DFT results

1. Al2O3-on-In0.5Ga0.5As heterostructure with (110) substrate orientation, As atom (bonded to 1 Si at 2.42 Å, 1 Ga at 2.48 Å and 1 In at 2.67 Å; bonded to the added Si; 0.5 Å into the In0.5Ga0.5As from the interface) at a Ga dangling bond (backed by three As) with Si in place of the Ga (charge +1; spin moment 1 μB; 1.0 Å into the In0.5Ga0.5As from the interface) in a stack: HSE06 hybrid DFT (remark: one small model of the interface; the alloy is an ordered stand-in) IAO-derived net atomic charge q(As) in the ground state -0.22 e
2. aqueous Zn-S scission with HBr as the etching species (Zn(OH)(H2O)2-SH cluster for ZnS), direct reaction with 1 M pre-associated etchant without forming an adduct, 3 extra explicit solvent waters: PBE0-D3(BJ)/SMD//B3LYP-D4 (remark: this method missed its lab check; the change with temperature is unreliable; the metal has fewer neighbors than in many solids, so may react far more easily than its film; the metal may hold too few waters; ωB97M-V's barriers on metals are below measured ones) decadic logarithm of the Eyring–Polanyi rate per bond in s⁻¹ at 80 °C with the pre-formed etchant complex at 1 mol dm⁻³ 2.7
3. β-Si3N4(0001) surface with 6.0 NH2/nm² and 6.0 NH/nm², reaction N-H* + Ti(OEt)4 → N-Ti(OEt)3* + EtOH (first ligand exchange), lateral cell size 1.50 nm²: r2SCAN+rVV10 top of the slab's occupied states referenced to vacuum before the step -4.24 eV, lowest unoccupied energy level of the starting slab with respect to vacuum -0.54 eV, μz(TS) − μz(initial surface) per cell with z pointing out of the surface -0.01 e Å
4. inward diffusion of N at the Si-terminated (011) surface of RhSi in the MnP structure, a, b, c labelled so that b < a < c, most weakly bound adatom of the N layer at 5.1 atoms per square nanometre (4 per cell), all other adatoms left adsorbed, from the lowest-energy site on the surface to the lowest-energy site no deeper than 2.15 Å: BEEF-vdW on rescaled rev-vdW-DF2 geometries (remark: not checked against measurements; metastable, as a structure with another adatom moved lies lower; the saddle leads to a state with another adatom moved) overall ΔE‡ (no ZPE correction) 1.62 eV
5. non-crystalline In–Ga–Zn oxide with [In]:[Ga]:[Zn] = 2:3:1, Ga atom (with a share of the trapped electrons; neighbours O at 1.88, 1.88 and 1.91 Å; nearest metal In at 2.58 Å; 3.11 Å from the defect) at an O vacancy holding one H (charge -1; as H on metal; the missing O was bonded to 3 In; nearest metals In at 1.8 Å, In at 2.3 Å, In at 2.5 Å, Zn at 2.9 Å and Ga at 3.0 Å): r2SCAN meta-GGA (remark: such values missed their lab check; a learned potential made the glass; metals trap two of the electrons, and in HSE06 such forms are almost never as stable as charge +1) ⁷¹Ga C_Q -9.2 MHz, ηQ 0.86
6. hydroxylated rutile SnO2(110), with 4.7 terminal OH and 4.7 bridging OH per nm², reaction OH* + AcOH → OAc* + H2O (surface group's replacement), 1.29 nm² cell: transition-state theory on rev-vdW-DF2//r2SCAN+rVV10 (remark: not checked against measurements; sensitive to the slab's thickness) log10 of the gas-surface reaction rate in s⁻¹ per free site at a reactant gas pressure of 1 Torr and 100 °C -4.2, log10 of the gas-surface reaction rate in s⁻¹ per free site at a reactant gas pressure of 1 Torr and 200 °C -3.4, log10 of the gas-surface reaction rate in s⁻¹ per free site at a reactant gas pressure of 1 Torr and 300 °C -2.9, log10 of the gas-surface reaction rate in s⁻¹ per free site at a reactant gas pressure of 1 Torr and 400 °C -2.5, log10(k/s⁻¹) from the adsorbed state at 100 °C -0.4, log10(k/s⁻¹) from the adsorbed state at 200 °C 2.1
7. glassy GeS2, reaction Ge-S + HBr → Ge-Br + H-S of one molecule with one Ge-S bond, one representative site, d(Ge–S) = 2.21 Å, ∠Ge–S–Ge = 98°, attacked Ge bound to 4 S, leaving S to 2 Ge: PBE0-D3(BJ) on r2SCAN+rVV10 geometries (remark: a learned potential made the glass; leaves out any barrier to the bond's final parting) calculated supercell bandgap at the Γ point in the transition state 2.79 eV
8. amorphous In-Ga-Zn oxide (In:Ga:Zn = 1:1:4), O atom (neighbours Zn at 1.97 Å (which has 4 O), Zn at 1.98 Å (5 O), In at 2.10 Å (6 O), In at 2.27 Å (5 O)), defect-free, quenched sample 6, 1 eV broadening, energy scale calibrated to ZnO's measured peak: LAK with a full core hole on r2SCAN geometries (remark: such values missed their lab check; a learned potential made the glass) O K-edge XANES onset energy at σ = 0.25 Mb 531.48 eV, centroid energy of the O K-edge absorption spectrum between 528 and 548 eV 538.55 eV, position of the 1st of 2 absorption peaks at the O K edge 532.8 eV, O K-edge absorption peak energy (2nd of 2 peaks) 537.4 eV
9. H2O(ads) → OH(ads) + H(ads) on acetylacetonate-covered Rh(111) (1.9 ligands/nm²), 1.57 nm² cell, acac: acetylacetonate: harmonic transition-state theory on rev-vdW-DF2 (remark: this method missed its lab check on clean surfaces' barriers) base-10 logarithm of the forward reaction rate constant in s⁻¹ at 200 °C 4.1, base-10 logarithm of the forward reaction rate constant in s⁻¹ at 300 °C 5.7, base-10 logarithm of the forward reaction rate constant in s⁻¹ at 400 °C 6.8, common logarithm of the rate constant of the back reaction in s⁻¹ per site, at 300 °C and unit coverages 6.9
10. sphalerite-type AlN with B and Gd occupying 4.17% and 4.17% of the cation sublattice, respectively, unstressed, disorder represented by a single Al44B2Gd2N48 quasirandom cell: r2SCAN meta-GGA (remark: not checked against measurements) a 4.381 Å
11. NiSi (space group #62), carbon interstitial migration, highest saddle point along the three-dimensional migration path, C adjacent to 3 Si and 3 Ni: r2SCAN meta-GGA lower vibrational energy ħω of C perpendicular to the migration path (host atoms fixed) 56 meV, vibrational quantum of C for the higher of two modes orthogonal to the reaction coordinate (rigid host) 87 meV
12. (0001)-oriented wurtzite Al0.67Sc0.33N between shorted (111)-oriented platinum electrodes, 8 cation planes thick, ordered alloy with zigzag chains of the rarer cation, fcc Pt strained to fit the film, single domain, with 1/3 O added for each outermost cation at its top interface, polarized away from the top interface: r2SCAN+rVV10 (remark: not checked against measurements; an interface reacted) Pz(mid-film structure) − Pz(layered hexagonal) at zero field 110.8 μC cm⁻², D at the film center 112.9 μC cm⁻², mid-film strain along the film normal, referenced to bulk with identical in-plane lattice constants 0.5 %